Simulation summary

Crystal	Symmetry	System	Method	Remark	Average electron effective mass [mₑ]	experimental value
monoclinic InGaAlSb3	Cm, #8	-	DFT (PBEsol)	doubtful: the gap is so narrow that the bands may be inverted	0.02	-
TaNb2AsO10	Pm	at 8 GPa	DFT (PBEsol)	-	0.78	-
monoclinic ordered Sc0.6In0.2Al0.2N	Cm, #8	-	r2SCAN meta-GGA	-	0.46	-
rhombohedral Cs2In2Br3F3	R3m, #160	-	DFT (PBEsol)	-	0.60	-
hexagonal SnO2	P6222, #180	-	DFT (PBEsol)	-	0.36	SnO2 (P42/mnm): electron mass 0.3 m_e (density-of-states)
trigonal LuInGa2O6	P-3m1, #164	-	SCAN	-	0.30	-
w-BN	P63mc	+3% uniaxial strain along [0001], other dimensions held	DFT (PBE)	-	0.42	-
WMoSe3Te	-	sheet, +0.75% uniaxial strain in its plane, at right angles to a shortest lattice vector	r2SCAN meta-GGA	-	0.47	-
tetragonal ordered NaTa0.5Nb0.5O3	P4/mmm, #123	-	DFT (PBE)	doubtful	0.40	-
monoclinic SnPbSSe	Pm, #6	-0.75% [010] uniaxial strain	DFT-LDA	-	0.13	-
hexagonal ordered Ge1.5Si1.5N4	P-6, #174	-	GLLB-SC	-	0.35	-
rhombohedral ordered In0.5Ga0.5AlO3	R3, #146	-3.6% (0001) biaxial strain	DFT (PBEsol)	-	0.33	-